DFT results

Ta3Ru2Al3 in Pmm2 by DFT (PBE) => theoretical density 10.81 g/cc, mean nearest-neighbor separation 2.670 Å, lattice parameter a 3.193 Å, unit-cell parameter b 4.479 Å, length of lattice vector c 8.869 Å, average distance from the Ta site to its 14 nearest neighbors 2.934 Å
Sc2In2AlGaN6 in Pm by DFT (PBE) => shortest Sc–neighbor distance in the first coordination shell 2.181 Å, longest Sc bond length in the first coordination shell 2.360 Å
WTe2, sheet, +1.6% uniaxial strain in its plane, at right angles to a shortest lattice vector, other dimensions held by DFT (PBE) => calculated Eg 0.9 eV
TaMoS4 in P-6m2, -2.4% biaxial strain in the (0001) plane by DFT (LDA) => density of states N(E) averaged over approximately EF ± 0.2 eV 0.393 states/eV per atom